First-principles data

crystal  system  functional  remark  log10 of the forward rate constant from the adsorbed state (s⁻¹) at 400 °C
non-crystalline SiO₂ with 4.1 surface OH groups per square nanometer  reaction O-H* + MoCl5 → O-MoCl4* + HCl at a full inhibitor layer of methanesulfonic acid (bound by MeSO3H + OH* → CH3SO3* + H2O; 3.4 per nm²), at a gas pressure of 10 Pa, in a 1.45 nm² simulation cell  transition-state theory on HSE06-D3(BJ)//r²SCAN+rVV10  not checked against measurements; a higher saddle may lie on the way; one patch of a glass that a learned potential made; the slab has a lower form; with estimated vibrations  -8.1